MnP-type PtGe
functional: r2SCAN
density of electronic states g(E) within roughly 0.4 eV on either side of the Fermi level: 0.255 states/eV per atom
maximum zone-centre phonon frequency ω_max of the modelled cell: 250.7 cm⁻¹

RuRhSn4 (I422)
functional: PBEsol
remark: doubtful
density of electronic states g(E) within roughly 0.4 eV on either side of the Fermi level: 0.470 states/eV per atom
mixing enthalpy with respect to I4/mcm RuSn₂ and I4/mcm RhSn₂: -6.666 meV/atom

SnSi₇C₂Ge₆ (Imm2)
functional: TPSS
density of electronic states g(E) within roughly 0.4 eV on either side of the Fermi level: 0.188 states/eV per atom

La3Fe2Au2 (C2/m)
functional: HSE06
remark: doubtful: a missing or small moment may come from starting with too little spin, or none
density of electronic states g(E) within roughly 0.4 eV on either side of the Fermi level: 0.626 states/eV per atom

AgCuAlIn₃ (I2₁2₁2₁)
functional: HSE06
density of electronic states g(E) within roughly 0.4 eV on either side of the Fermi level: 0.298 states/eV per atom
mixing enthalpy with respect to P4/mmm AgCuIn₄ and P4/mmm AgCuAl₄: 39.48 meV/atom

BaSr2ZrAl2O9 (P-3m1)
functional: r2SCAN
density of electronic states g(E) within roughly 0.4 eV on either side of the Fermi level: 0.619 states/eV per atom
maximum zone-centre phonon frequency ω_max of the modelled cell: 774.8 cm⁻¹
mixing enthalpy with respect to P-3m1 Sr₃ZrAl₂O₉ and P-3m1 Ba₃ZrAl₂O₉: 9.040 meV/atom

Ba₃FeBi₂O₉ (P-3m1)
functional: HISS
density of electronic states g(E) within roughly 0.4 eV on either side of the Fermi level: 0.058 states/eV per atom
electron spin polarization in an energy window around EF: -37.46 %
largest local spin magnetic moment μ_spin: 4.196 μ_B

ordered Al₀.₂₅In₀.₇₅ (P6₃/mmc)
functional: vdW-DF-C09
density of electronic states g(E) within roughly 0.4 eV on either side of the Fermi level: 0.467 states/eV per atom